Calculated properties

(10$\bar{1}$3) grain boundary in Ru with a vacancy at the tight site by LDA (CP2K, on a learned potential's structure, mesh ang: 28, transmission mesh ang: 130) => area-specific resistance (ASR) 0.558 fΩ m²
Σ13(134) Cu grain boundary with O at interstitial site 1 by LDA (SIESTA, on a learned potential's structure, single-ζ) => area-specific resistance (ASR) 0.56 fΩ m²
Σ17(410) GB of Cu containing a monovacancy at the compact Cu site by r2SCAN (CP2K, on a learned potential's structure, mesh ang: 28, transmission mesh ang: 130) => area-specific resistance (ASR) 0.147 fΩ m²
Σ17(410) Cu GB with S_i at site 1 by LDA (SIESTA, on a learned potential's structure, single-ζ, transmission mesh ang: 130) => area-specific resistance (ASR) 0.695 fΩ m²
Mo Σ5(310) GB + S_i (site 1) + S_Mo (tight site) by r2SCAN (our DFT code, on a learned potential's structure) => area-specific resistance (ASR) 1.653 fΩ m²
Ru (10$\bar{1}$3) GB + C interstitial (site #3) by r2SCAN (CP2K, on a learned potential's structure, mesh ang: 28, transmission mesh ang: 130) => area-specific resistance (ASR) 0.51 fΩ m²
a (10-12) grain boundary in Ru with O in hole 1 and O in hole 3 by r2SCAN (CP2K, on a learned potential's structure, mesh ang: 28, transmission mesh ang: 130) => area-specific resistance (ASR) 0.945 fΩ m²
a Σ13(510) grain boundary in Mo by LDA (CP2K, unrelaxed, basis: double-ζ polarised, grid ry: 600, mesh ang: 28, transmission mesh ang: 130) => area-specific resistance (ASR) 0.587 fΩ m²
Ru (11$\bar{2}$4) GB + S interstitial (site #1) by r2SCAN (CP2K, on a learned potential's structure, mesh ang: 28, transmission mesh ang: 130) => area-specific resistance (ASR) 0.653 fΩ m²